Computed values

Task: estimate the RPBE ΔSCF on r2SCAN+rVV10 geometries result for a surface Mo atom (bonded to 10 Mo, and to 2 C of the adsorbate; 0.1 Å above the adsorbate-free surface's top heavy atom; one of 2 alike) beside intact adsorbed RuCp2 on clean (110) surface of molybdenum (adsorption density 0.89 nm⁻²) (remark: its lab check passed, but had no case like this; partly dissociated, with a bond stretched by over 18%).
Answer: EB(Mo 3d5/2) (EF = 0, calibrated to one experimental line) 227.76 eV and Mo 3d5/2 relative binding energy (substrate line set to zero) -0.13 eV